DFT results

K₂SrCu₂Cl₆ (space group C2/m) / HSE06 / calculated least direct gap 4.14 eV / calculated band gap with spin-orbit coupling 4.05 eV